Compound; Symmetry; Method; Remark; Result
Sc2NiSi2; #12; r²SCAN; -; "elastic shear modulus 76.7 GPa; tensile modulus 191 GPa; Poisson ratio (ν) 0.24; ρ 4.22 g/cc; bulk modulus B 125 GPa; A^U 0.07"
Ti2TaZn; #123; r²SCAN; -; "DOS(EF) (with SOC) 0.68 per eV per atom; cohesive energy with SOC 4.64 eV per atom"
Ca2SnSe3; #71; r2SCAN + spin-orbit coupling; -; "valence-band spin-splitting energy 0.00 meV; valence-band spin-splitting coefficient α 0.00 eV Å; spin-splitting energy ΔE (CB) 0.00 meV; conduction-band spin-splitting coefficient α 0.00 eV Å"
Rb6H4Se; #63; r2SCAN+rVV10; -; "mean Bader atomic volume of rubidium 32.0 Å^3; mean Bader atomic volume of hydrogen 21.3 Å^3; mean Bader atomic volume of selenium 50.2 Å^3"
LaMnO4; #14; r2SCAN+U; -; "B/G 2.50; compressional wave velocity 5.55 km s⁻¹; shear wave velocity 2.84 km s⁻¹; average sound velocity 3.18 km s⁻¹; T_Debye 396 K; minimum lattice thermal conductivity 1.1 W/(m·K)"
La2Y2Ge2O; #139; r²SCAN; metallic, and in good metals electrons carry most of the heat; "electronic thermal conductivity at 300 K from the Wiedemann–Franz law (PBEsol) 4.6 W/(m·K); B/G 1.69; compressional wave velocity 4.80 km s⁻¹; shear wave velocity 2.76 km s⁻¹; average sound velocity 3.07 km s⁻¹; T_Debye 314 K; minimum lattice thermal conductivity 0.68 W/(m·K)"
Ba3AlP3; #14; r2SCAN+rVV10; -; "barium 5p occupation number per atom 6.0; mean energy of the filled barium 5p states measured from the valence band edge -12.88 eV; aluminum 3p occupation number per atom 2.0; phosphorus 3p occupation number per atom 4.7; mean energy of the filled phosphorus 3p states measured from the valence band edge -1.16 eV"
Pu(TeO3)2; P21/c; r2SCAN shifted to the HSE06 gap; -; "photon energy hν at the 1 per micron onset of direct absorption 2.87 eV; calculated absorption onset relative to the band gap 0.08 eV; photon energy hν at the 10 per micron onset of direct absorption 4.53 eV; absorption coefficient at 589 nm from direct transitions 0.00 per μm; theoretical maximum power conversion efficiency of a 0.5 μm thick solar cell from direct absorption 5.9 %"
Ca2IrCdN; #123; r²SCAN; -; "average net Bader charge per Ca atom 1.37 e; average net Bader charge per Ir atom -0.53 e; average net Bader charge per Cd atom -0.85 e; average net Bader charge per N atom -1.37 e"
Ca3Si2N2; #11; r²SCAN; -; "Re(ε) at 633 nm 8.8; imaginary permittivity ε″ at 633 nm 3.4"
δ-LiAlO2; -; r2SCAN + spin-orbit coupling; -; "valence-band spin-splitting energy 0.00 meV; valence-band spin-splitting coefficient α 0.00 eV Å; spin-splitting energy ΔE (CB) 0.00 meV; conduction-band spin-splitting coefficient α 0.00 eV Å"
RaCuCmO2(BO3); P4bm; r²SCAN; -; calculated bandgap energy 0.5 eV